Computed values

compound	symmetry	functional	remark	ω_max(Γ) [cm-1]
AgPdRb2F6	I4/mmm	PET-MAD-S 1.6 (machine-learned potential)	without LO-TO splitting	463